First-principles data

formula & symmetry & system & functional & remark & result & measured \\
\hline
InGaAl5P7 & #160 & (0001) in-plane biaxial strain of -1% & HSE06 & - & relative change in the (0001) interplanar spacing 0.526 % & - \\
Sc3TiO2 & P63/mmc & at 6 GPa & r²SCAN & - & lattice parameter along the a axis 3.104 angstrom; unit-cell parameter c 19.91 angstrom; ρ$_{calc}$ 4.293 g/cm3; mean nearest-neighbour (NN) spacing 2.336 angstrom; mean distance d$_{avg}$ of the 6 nearest atoms from the O site 2.229 angstrom & - \\
HfPt2Se6 & C2/m & - & rev-vdW-DF2 & - & harmonic average of the effective mass of holes over crystal directions 0.570 mₑ & - \\
Tl$_3$CdBi & P2$_1$/m, monoclinic & - & PBEsol & - & ρ$_{calc}$ 11.12 g/cm3; mean nearest-neighbour (NN) spacing 3.245 angstrom; lattice parameter along the a axis 5.146 angstrom; b lattice parameter 5.050 angstrom; unit-cell parameter c 11.03 angstrom; angle between the a and c axes of the conventional cell 103.1 deg & - \\
Sc$_4$SnAsTe$_2$ & P2/m, monoclinic & - & PBEsol & - & formation energy from the elements -1.1 eV atom⁻¹ & - \\
K$_4$WO$_5$ & I4, tetragonal & +2% (110) biaxial strain, out-of-plane dimension fixed & PBEsol+D3(BJ)-ATM & - & energy relative to the unstrained structure 3.533 meV per atom; average in-plane stress (σ$_{xx}$ + σ$_{yy}$)/2 (tensile > 0) 1.614 GPa & - \\
Na$_2$HgMnCl$_6$ & R3, rhombohedral & ferromagnetic & PBEsol & - & V/N 23 Å^3/atom & - \\
TiMnFePt & Pmmm, orthorhombic & uniaxial [001] strain of +1.2% & r²SCAN & doubtful & DOS within ~0.2 eV of E$_F$ 0.532 states/eV per atom; average Fermi velocity 3.088 10⁵ m/s; spin polarization ratio near the Fermi energy -71.67 %; maximum atom-resolved spin moment 3.647 Bohr magnetons; energy relative to the unstrained structure 0.440 meV per atom; uniaxial stress σ (positive in tension) 1.195 GPa & - \\
LaCrCl$_2$F$_4$ & I4/mmm, tetragonal & +2% (001) biaxial strain, out-of-plane dimension fixed & PBEsol & - & mean nearest-neighbour (NN) spacing 2.081 angstrom; shortest bond length from Cl to its first coordination sphere 2.319 angstrom; largest Cl–ligand distance in the first coordination shell 2.319 angstrom & - \\
ScCrB$_4$ & Cmmm, orthorhombic & - & r²SCAN & - & lattice parameter along the a axis 7.097 angstrom; b lattice parameter 9.118 angstrom; unit-cell parameter c 3.307 angstrom; ρ$_{calc}$ 4.351 g/cm3; mean nearest-neighbour (NN) spacing 1.931 angstrom & - \\
Lu$_4$NO$_3$ & Pm$\bar{3}$m, cubic & in the Sc$_4$NO$_3$ lattice & PBEsol & - & Hill-averaged Poisson ratio 0.291; longitudinal wave velocity of the polycrystalline aggregate 6.203 km/s; polycrystalline transverse sound velocity 3.369 km/s; Debye temperature from elastic constants 506.1 K & - \\
MoPtPdCu & F$\bar{4}$3m, cubic & - & EAM (force field) & - & lowest zone-centre optic mode frequency (negative when imaginary) 119.5 cm^-1 & - \\
Ga$_3$Al$_2$P$_4$Sb & R3m, rhombohedral & - & SevenNet-0 (machine-learned potential) & - & formation energy from the elements -0.4 eV atom⁻¹ & - \\
Ni$_2$Cu$_7$ & P$\bar{3}$1m, trigonal & - & SevenNet-l3i5 (machine-learned potential) & - & C$_{44}$ 44.20 GPa; Hill-averaged Poisson ratio 0.367; longitudinal wave velocity of the polycrystalline aggregate 5.049 km/s; polycrystalline transverse sound velocity 2.311 km/s; Debye temperature from elastic constants 343.9 K & - \\
NaLiNb2Se4 & P-3m1 & - & PBEsol & - & formation energy from the elements -1.1 eV atom⁻¹ & - \\
TaZn$_3$ & I4/mmm, tetragonal & - & PBEsol & - & DOS within ~0.2 eV of E$_F$ 0.648 states/eV per atom; polycrystalline shear modulus in the Voigt-Reuss-Hill approximation 57.53 GPa; polycrystalline Young's modulus (Hill) 151.8 GPa; C$_{11}$ 214.4 GPa; C$_{12}$ 95.75 GPa; C$_{13}$ 116.6 GPa & - \\
Zr$_4$AuHgC$_2$ & P$\bar{6}$m2, hexagonal & - & PET-OMAD-S (machine-learned potential) & without LO-TO splitting & maximum zone-center phonon frequency (no LO-TO splitting) 563 cm^-1 & - \\
dolomite CaMgC$_2$O$_6$ & - & - & GW (G₀W₀@r2SCAN) & - & calculated E$_g$^dir 9.357 eV & - \\
LuAu2 & P6/mmm & +1.2% uniaxial strain along [0001] & WC & - & DOS within ~0.2 eV of E$_F$ 0.612 states/eV per atom; average Fermi velocity 5.957 10⁵ m/s; energy relative to the unstrained structure 0.973 meV per atom; uniaxial stress σ (positive in tension) 1.356 GPa & - \\
RbAgSiH6 & P312 & - & HSE06 & - & formation energy from the elements 0.1 eV atom⁻¹ & - \\
Y$_3$AsS$_3$ & Cm, monoclinic & in the In$_3$AsS$_3$ lattice & MS2 & - & calculated E$_g$^dir 1.841 eV & - \\
FeCo2Pt5Ni2 & P2/m & - & SevenNet-0 (machine-learned potential) & - & polycrystalline shear modulus in the Voigt-Reuss-Hill approximation 70.18 GPa; polycrystalline Young's modulus (Hill) 190.5 GPa; Hill-averaged Poisson ratio 0.357; longitudinal wave velocity of the polycrystalline aggregate 4.490 km/s; polycrystalline transverse sound velocity 2.115 km/s; Debye temperature from elastic constants 298.3 K & - \\
Y4BiSb3 & Cmmm & - & PBEsol & - & formation energy from the elements -1.1 eV atom⁻¹ & - \\
TaVAl$_6$ & Cmmm, orthorhombic & (010) biaxial strain, ε = +1% & PET-OMat-S (machine-learned potential) & - & V/N 16 Å^3/atom & - \\
Cd$_3$HgZn$_6$S$_{10}$ & Pm, monoclinic & - & PET-MAD-S 1.6+D3(BJ) (machine-learned potential) & - & formation energy from the elements -0.9 eV atom⁻¹ & - \\
Co$_3$GaC & Pm$\bar{3}$m, cubic & - & BLYP & doubtful: the average over energy may be far from the value at the Fermi level itself, and can even change the other way & DOS within ~0.2 eV of E$_F$ 0.662 states/eV per atom & - \\
Ca2Ta2O7 & Fd-3m & +1.6% uniaxial strain along [111], other dimensions held & HSE06 & - & mean nearest-neighbour (NN) spacing 2.057 angstrom; shortest bond length from Ta to its first coordination sphere 1.971 angstrom; largest Ta–ligand distance in the first coordination shell 1.991 angstrom & - \\
In$_8$Al$_2$AsPSb$_8$ & C222, orthorhombic & - & MACE-MPA-0 (machine-learned potential) & - & V/N 33 Å^3/atom & - \\
Cd$_3$Zn$_3$SSe$_5$ & Cm, monoclinic & - & HSE06 & - & lattice parameter along the a axis 21.71 angstrom; b lattice parameter 4.140 angstrom; unit-cell parameter c 6.783 angstrom; ρ$_{calc}$ 5.232 g/cm3; mean nearest-neighbour (NN) spacing 2.495 angstrom; angle between the a and c axes of the conventional cell 90.01 deg & - \\
AgInSe$_2$ & P4$_2$/m, tetragonal & uniaxial strain ∥ [100]: +1%, transverse dimensions constant & LAK & - & m$_e$* 0.42 mₑ & - \\
NbCu$_3$ & Pm$\bar{3}$m, cubic & in the NbRu$_3$ lattice & LDA & - & average Fermi velocity 1.894 10⁵ m/s; spin polarization ratio near the Fermi energy -7.28 % & - \\
hcp Ga & - & - & HSE06 & - & calculated band gap 0.0 eV & Ga (Cmce): band gap = 0 eV (a metal, no gap) \\